First-principles data

cubic ZrRh₃B (space group Pm3̄m), (210) slab by r2SCAN => surface energy 2.4 J/m2
orthorhombic GeSCl₂ (space group Pnna), (100) slab by r2SCAN => surface energy 0.0 J/m2
tetragonal CaSnSe₂ (space group P4/mmm), (001) slab by r2SCAN => surface energy 0.3 J/m2
tetragonal Na₂HgSnTe₄ (space group I4̄), (111) slab by r2SCAN+rVV10 => surface energy 0.3 J/m2
tetragonal Ba₃LaIn₄ (space group P4/mmm), (104) slab by PBEsol => surface energy 0.6 J/m2
monoclinic C₂HN₇O₆ (space group P2₁/c), (011) slab by r2SCAN+rVV10 => surface energy 0.2 J/m2
rhombohedral YScO₂ (space group R3̄m), (022̄1) slab by PBEsol (remark: perhaps lowered by a distortion) => surface energy 1.1 J/m2
cubic Cu₇Au (space group Fm3̄m), (331) slab by r2SCAN+rVV10 => surface energy 1.9 J/m2
monoclinic Ir₈As₂₃N (space group Pm), (100) slab by r2SCAN => surface energy 1.2 J/m2
monoclinic GaSi₃C₃N (space group Pm), (010) slab by r2SCAN (remark: may be polar) => surface energy 2.8 J/m2
BaSrZrSnO6 (space group F-43m), (211) surface by r2SCAN => surface energy 1.5 J/m2
tetragonal BaMg₈Hg₁₆Cd₇S₃₂ (space group I4̄2m), (110) slab by r2SCAN => surface energy 0.4 J/m2